DFT results

polar orthorhombic (Pca21) HfO₂ with 12.5% Ce on the cation sites, the dopants filling adjacent cation planes in turn, normal to the a axis, stress-free, Hf28Ce4O64 cell | r2SCAN+rVV10 | mean Bader charge of Ce 2.41 e | mean Bader charge of Hf 2.73 e | mean Bader charge of O -1.35 e
clean monoclinic HfO₂(1̄11) surface, reaction Hf* + Hhfac(g) → Hf(hfac)* + H* (on O) at a top Hf atom (originally bonded to 6 O), 1.31 nm² cell | r2SCAN+rVV10 (remark: not checked against measurements) | reaction energy of the ligand's uptake -3.23 eV
the gas-phase dissociative ionization e⁻ + Y(OH) → Y + OH⁺ + 2 e⁻ | r2SCAN-D4//ωB97X-D3(BJ) (remark: not checked against measurements; an atom's spin-orbit lowering may be too small) | thermochemical threshold energy at 0 K 18.27 eV
organosilicate glass (SiCOH) with CH3/Si = 2/3 (Si₂₇C₁₈O₄₅H₅₄ model), reaction Si-O + NH3 → Si-NH2 + H-O of one molecule with one Si-O bond, at one 1.63 Å bond picked as typical, with the attacked Si bonded to 3 O and 1 C, and the leaving O to 2 Si at an angle of 148° to the bond | r2SCAN on r2SCAN+rVV10 geometries (remark: not checked against measurements; the glass is a bond-switching model) | energy of the molecule beside the bond before it reacts (relative to the free gas and the empty glass) 0.02 eV
amorphous InGaZnO4, H atom (of a hydroxyl; nearest O at 1.006 and 1.50 Å; its O has Ga at 1.85 Å (which has 4 O), Ga at 2.01 Å (6 O)) at interstitial H (charge -1; as a hydroxyl; nearest metals Ga at 2.2 Å, Ga at 2.5 Å, Ga at 2.7 Å, Zn at 2.8 Å and In at 3.0 Å) | HSE06 on r2SCAN geometries (remark: such values missed their lab check, which had only other elements; a learned potential made the glass; metals trap two of the electrons, and in HSE06 such forms are almost never as stable as charge +1; includes a lasting rearrangement of the glass) | quadrupole coupling C_Q of ²H 0.176 MHz | field-gradient asymmetry η 0.10
RhP3 (Im-3) | RPBE//rev-vdW-DF2 (remark: not checked against measurements) | harmonic free energy of formation at 200 °C (from solid Rh and black phosphorus) -0.570 eV/atom | harmonic free energy of formation at 300 °C (from solid Rh and black phosphorus) -0.564 eV/atom | harmonic free energy of formation at 400 °C (from solid Rh and black phosphorus) -0.557 eV/atom
gas-phase dissociative electron attachment e⁻ + MoCl2(OEt) → MoCl2⁻ + OEt | ωB97M-V//ωB97X-D3(BJ) (remark: not checked against measurements; a structure keeps a stray imaginary mode) | thermochemical threshold energy at 0 K 1.45 eV
(101) surface of α-cristobalite SiO₂ with 4.9 Q³ silanols/nm², band of the Si-O stretch of O bonded to Mo and Si (one mode per cell) at the reacting site after the step O-H* + Mo(NtBu)2(NMe2)2 → O-Mo(NtBu)2(NMe2)* + HNMe2, 1.6 nm² cell | PBEsol (remark: such values missed their lab check in r2SCAN+rVV10; the product may have lower forms) | harmonic wavenumber 1035 cm-1
B₃C₂Y₂ (No. 65), r2SCAN structure, axes a < c < b | HSE06 | product ρλ of resistivity and mean free path (constant mean free path, along a) 16.4 ×10⁻¹⁶ Ω m² | product ρλ of resistivity and mean free path (constant mean free path, along b) 10.6 ×10⁻¹⁶ Ω m² | product ρλ of resistivity and mean free path (constant mean free path, along c) 17.4 ×10⁻¹⁶ Ω m² | product ρλ of resistivity and mean free path (constant mean free path, from the conductivity's mean over directions) 14.1 ×10⁻¹⁶ Ω m²
an extra Sn atom in amorphous sp²-bonded BN, charge +2, Fermi level at mid-gap, mean over cells' lowest sites | PBEsol on r2SCAN geometries (remark: not checked against measurements; the glass is a bond-switching model; the glass settled further in some cells) | solution energy (against bulk Sn) 0.82 eV | solution energy (against a free Sn atom) -2.74 eV
bare noncrystalline Al₂O₃, HfCl4 adsorbed, 1.11 nm² cell | transition-state theory on ωB97M-V//r2SCAN+rVV10 (remark: not checked against measurements; one patch of a glass that a learned potential made) | Arrhenius activation energy of molecular desorption (250 °C) 3.03 eV | log10 of the rate constant of molecular desorption in s⁻¹ (150 °C) -18.4 | log10 of the rate constant of molecular desorption in s⁻¹ (250 °C) -11.5 | log10 of the rate constant of molecular desorption in s⁻¹ (350 °C) -6.8 | log10 of the rate constant of molecular desorption in s⁻¹ (450 °C) -3.5
tungstenite (tungsten(IV) sulfide) (No. 194), substitutional Cl on the S site | r2SCAN+rVV10 | Bader charge of the Cl atom (defect charge +1) -0.52 e | Bader charge of the Cl atom (defect charge 0) -0.56 e | Bader charge of the Cl atom (defect charge -1) -0.57 e